r2SCAN run on Na3InAs2 (P21/c) finished: formation enthalpy = -0.60 eV atom⁻¹
r2SCAN run on ScNiPdIn (No. 216) finished: imaginary dielectric function ε2 (interband only) at 3 eV = 9.4, imaginary dielectric function ε2 (interband only) at 5 eV = 4.7
r2SCAN run on Ba3Zn4In2 (No. 12) finished: density of electronic states at εF = 0.74 per eV per atom
r2SCAN run on Na4Mg(SCN)6 (No. 163) finished: electron effective mass mn* (density of states) = 6.1 mₑ, CB effective density of states at 300 K = 3.8e+20 per cm³, energy separation between the two lowest conduction bands = 0.00 eV, hole effective mass = 11 mₑ, density of states effective mass of holes = 14 mₑ, effective density of states at the valence band edge at 300 K = 1.3e+21 per cm³